1. B8La9Na3O27 (P-62m, no. 189), at 600 K: r²SCAN 50% quantile of the κ_L-weighted phonon frequency distribution 52 cm⁻¹, 90% quantile of the κ_L-weighted phonon frequency distribution 272 cm⁻¹
2. spinel zinc indium sulfide: r²SCAN dν/dP of the highest-wavenumber mode 7.0 cm-1/GPa, γ_i of the highest-frequency mode 1.54, minimum Grüneisen coefficient of vibrational modes with wavenumbers of at least 50 cm-1 -0.6, bulk modulus 79 GPa
3. CrF5K2O (Cmcm, no. 63): r2SCAN+U average on-site force constant of K 35 N/m, average on-site force constant of Cr 677 N/m, average on-site force constant of O 281 N/m, average on-site force constant of F 127 N/m
4. potassium tetrabromoplatinate(II) (K2PtBr4) (P4/mmm, no. 123), holes: r2SCAN with spin–orbit coupling (remark: The undoped crystal's own electrons and holes change the coefficient by 10 μV/K or more up to 10¹⁸ per cm³ at 900 K, and the second set's often at heavier doping and lower temperature too. Those values hang on the gap, and on giving electrons and holes the same relaxation time. r2SCAN usually makes a gap too narrow. HSE06 gives these bands a gap of 2.53 eV) absolute Seebeck coefficient S(T = 900 K) at doping level N = 1e+18 cm⁻³ 752 μV/K, absolute Seebeck coefficient S(T = 900 K) at doping level N = 1e+19 cm⁻³ 592 μV/K, absolute Seebeck coefficient S(T = 900 K) at doping level N = 1e+20 cm⁻³ 394 μV/K, absolute Seebeck coefficient S(T = 900 K) at doping level N = 1e+21 cm⁻³ 195 μV/K
5. O7PbZr3 (P21/m, no. 11), holes: r2SCAN with spin–orbit coupling absolute Seebeck coefficient S(T = 600 K) at doping level N = 1e+18 cm⁻³ 715 μV/K, absolute Seebeck coefficient S(T = 600 K) at doping level N = 1e+19 cm⁻³ 517 μV/K, absolute Seebeck coefficient S(T = 600 K) at doping level N = 1e+20 cm⁻³ 318 μV/K, absolute Seebeck coefficient S(T = 600 K) at doping level N = 1e+21 cm⁻³ 121 μV/K
6. ordered Hf0.5Zr0.5O2 (P21, no. 4), at 600 K: r²SCAN lattice thermal conductivity κ_L in the a direction 4.4 W/(m K), κ_ph ∥ b 5.1 W/(m K), κ_lat (c axis) 4.1 W/(m K)
7. CsNiCl3 (P63/mmc), at 300 K: r2SCAN+U+rVV10 size of cubic forces relative to harmonic forces in per cent for classical thermal motion 24, Γ_4ph as a percentage of Γ_total for heat-carrying phonons 17, 100 × κ_C/(κ_P + κ_C) 6
8. 3R-cuprous chromite, at 600 K: r2SCAN+U size of cubic forces relative to harmonic forces in per cent for classical thermal motion 22, Γ_4ph as a percentage of Γ_total for heat-carrying phonons 25, 100 × κ_C/(κ_P + κ_C) 1